First-principles data

Q: What does rVV10 give for a freestanding sheet of NiSe6V2 (space group C2/m) (2-layer)?
A: The vacuum work function is 5.28 eV.

Q: What does rev-vdW-DF2 give for a W_Ti center in Sb3Ti2Zr3 (space group P6_3/mcm) (1-in-8 replacement) (remark: doubtful: it includes the strain energy of another functional's geometry)?
A: The energy of substitution is 2.22 eV.

Q: What does rev-vdW-DF2 give for a Ga_Hf (q = 0) center in Co2Ga4Hf3 (space group P3) (vs. pure elements, 27 atoms/cell) (remark: doubtful: it includes the strain energy of another functional's geometry)?
A: The ΔEf is 1.80 eV.

Q: What does hybrid DFT (HSE06) give for Fe4Ni5Pd(110) (space group Pmmm) (6.1 Å slab)?
A: The vacuum work function is 4.60 eV.

Q: What does TASK give for a Pb_Co center in L12 Co3V (1-in-24 replacement)?
A: The density of states within about 0.4 eV of the Fermi energy is 0.849 states/eV per atom.

Q: What does DFT (PBEsol) give for SrSbO2Cl (space group Cmcm)?
A: The theoretical energy band gap is 3.09 eV.

Q: What does r2SCAN+D4 give for the (110) surface of Ga7Al3 (space group C2/m) (11.5 Å film)?
A: The density of states within about 0.2 eV of the Fermi energy is 0.339 states/eV per atom.

Task: estimate the r2SCAN+rVV10 result for CaScSe2 (space group P4/mmm).
Answer: theoretical energy band gap 0.00 eV

Q: What does hybrid DFT (HSE06) give for Fe5Pd (space group P2/m)?
A: The net magnetization is 2.56 μ_B/atom.

Q: What does DFT (r2SCAN) give for Ge substituting for C (next to 1 Mo and 3 Si) in WMoSi3C5 (space group R3m) (1 in 20)?
A: The a is 3.118 Å, the c lattice constant is 41.70 Å, the average bond length at the dopant site (4 nearest neighbors) is 2.288 Å and the relative change in volume per atom is 3.016 %.

Q: What does vdW-DF-cx give for IrLa(10-10) (space group P6_3/mmc) (11.5 Å slab) (remark: doubtful: it includes the strain energy of another functional's geometry)?
A: The surface formation energy is 1.40 J/m².

Task: estimate the hybrid DFT (HSE06) result for a neutral In-on-Ag antisite (site 3 of 3) in Au5Ag3In6Sn2 (space group Pmm2) (32-atom cell, from the pure elements) (remark: doubtful: it includes the strain energy of another functional's geometry).
Answer: ΔEf 0.25 eV

Task: estimate the AM05 result for a Pb_Ge center in calcium metagermanate perovskite (space group Pnma) (1-in-8 replacement) (remark: doubtful: it includes the strain energy of another functional's geometry).
Answer: energy of substitution 3.34 eV

Task: estimate the GAM result for CdO2Zn (space group Cmmm).
Answer: theoretical largest energy gap near the Fermi level 0.495 eV and theoretical gap between the highest occupied and lowest unoccupied levels 0.495 eV

Q: What does DFT (r2SCAN) give for Pb substituting for Sb in Ti5CuSb3 (space group P63/mcm) (1 in 12)?
A: The a is 8.160 Å, the c lattice constant is 5.485 Å, the average bond length at the dopant site (9 nearest neighbors) is 2.904 Å and the relative change in volume per atom is 0.502 %.

Task: estimate the r2SCAN+SOC result for a v_Rh (q = 0) center (site 2 of 4) in LaMg3Rh8 (space group Cm) (cell size N_atoms = 36).
Answer: density of states within about 0.4 eV of the Fermi energy 0.828 states/eV per atom